DFT results

| crystal | space group | system | theory | remark | result |
|---|---|---|---|---|---|
| trigonal ZrPtSe4 | #164 | - | LDA | - | density of states within about 0.4 eV of the Fermi level 0.196 states/eV per atom |
| tetragonal ordered Hf0.8Ti0.2N | #139 | point defect Zr_Hf (site 2 of 2), on 1 of 20 sublattice sites | r²SCAN | - | density of states within about 0.4 eV of the Fermi level 0.332 states/eV per atom |
| cubic Ag3AsO4 | #218 | - | GGA-PBEsol | doubtful | density of states within about 0.4 eV of the Fermi level 0.099 states/eV per atom |
| A15 Nb3Pb | #223 | point defect H_i⁰, 32-atom simulation cell | WC | - | density of states within about 0.4 eV of the Fermi level 1.099 states/eV per atom |
| hexagonal NbWS4 | #187 | substitutional vanadium impurity at the Nb site, on 1 of 4 sublattice sites | PBE+D3(BJ) | - | density of states within about 0.4 eV of the Fermi level 0.338 states/eV per atom; spin polarisation near the Fermi level -7.76 %; net spin moment of the cell 1.646 μB; largest spin moment on one atom 0.732 μB |
| orthorhombic CoRh2CuAl8 | #65 | - | AM05 | - | density of states within about 0.4 eV of the Fermi level 0.413 states/eV per atom |
| HfNbTi2O8 | P1 | - | LDA | doubtful | density of states within about 0.4 eV of the Fermi level 0.297 states/eV per atom |
| Ge2SiC | P-4m2 | Sb substituting for Ge, 1 in 16 | r²SCAN | - | density of states within about 0.4 eV of the Fermi level 0.114 states/eV per atom |
| orthorhombic TiMo2RuN2 | #44 | - | r²SCAN | - | density of states within about 0.4 eV of the Fermi level 0.525 states/eV per atom |
| trigonal SnGe4C | #156 | point defect In_Sn, on 1 of 4 sublattice sites | r²SCAN | - | density of states within about 0.4 eV of the Fermi level 0.155 states/eV per atom |
| rhombohedral Ti2Al5 | #166 | - | GGA-PBEsol | - | density of states within about 0.4 eV of the Fermi level 0.653 states/eV per atom |
| Ru2GeSi | P4/mmm | - | r²SCAN | - | density of states within about 0.4 eV of the Fermi level 0.162 states/eV per atom |